Within GGA-PBEsol, Ti2ZnSn (I4/mmm) is found to have a DOS near EF (about ±0.2 eV) of 0.753 states/eV per atom, an average vF of 3.331 10⁵ m/s, a shear modulus (VRH average) of 66.10 GPa, a Young's modulus (Voigt–Reuss–Hill average) of 167.8 GPa, an elastic stiffness coefficient c11 of 173.6 GPa and an elastic stiffness coefficient c12 of 93.06 GPa.